Simulation summary

- Cl/D0_23-ZrAl3(110) (Al-terminated), with Cl as atoms, simulation cell of 1.47 nm² in the surface plane: rev-vdW-DF2 (remark: not checked against measurements) ΔE_f per adsorbate at 0.7 nm^-2 vs. Cl2(g), mean -2.69 eV, ΔE_f per adsorbate at 2.7 nm^-2 vs. Cl2(g), mean -2.59 eV, ΔE_f per adsorbate at 4.1 nm^-2 vs. Cl2(g), mean -2.48 eV, ΔE_f per adsorbate at 5.4 nm^-2 vs. Cl2(g), mean -2.41 eV, ΔE_f per adsorbate at 6.8 nm^-2 vs. Cl2(g), mean -2.38 eV, ΔE_f per adsorbate at 8.2 nm^-2 vs. Cl2(g), mean -2.31 eV
- an adlayer of CH2CHCH2 on Al-terminated Ni2Al3(10-11), 1.21 nm² cell: RPBE//rev-vdW-DF2 (remark: not checked against measurements) E_form per adsorbate (mean, 6.6 nm⁻², reference states CH4(g), H2(g)) 4.01 eV, E_form per adsorbate (mean, 7.4 nm⁻², reference states CH4(g), H2(g)) 4.17 eV
- MeCp* layer on Rh(100), simulation cell of 1.82 nm² in the surface plane: RPBE//rev-vdW-DF2 (remark: not checked against measurements) E_form per adsorbate (mean, 0.6 nm⁻², reference states CH4(g), H2(g)) 5.87 eV, E_form per adsorbate (mean, 1.1 nm⁻², reference states CH4(g), H2(g)) 5.93 eV, E_form per adsorbate (mean, 1.7 nm⁻², reference states CH4(g), H2(g)) 6.00 eV, E_form per adsorbate (mean, 2.2 nm⁻², reference states CH4(g), H2(g)) 6.06 eV, E_form per adsorbate (mean, 2.8 nm⁻², reference states CH4(g), H2(g)) 6.31 eV
- adlayer of EtCp on Al-terminated NiAl(100), simulation cell of 1.49 nm² in the surface plane: rev-vdW-DF2 (remark: not checked against measurements) E_form per adsorbate (mean, 4.7 nm⁻², reference states CH4(g), H2(g)) 6.12 eV
- adlayer of CH3CH(CH2)CH3 on Al/Cu-terminated η2-CuAl(001) (axes b < c < a), simulation cell of 1.23 nm² in the surface plane: RPBE//rev-vdW-DF2 (remark: not checked against measurements) E_form per adsorbate (mean, 5.7 nm⁻², reference states CH4(g), H2(g)) 4.10 eV